formula; space group; case; method; ionization potential [eV]
monoclinic B3Al2As5; C2; (100)-oriented surface, 8.2 Å thick; HSE06@PBE; 4.9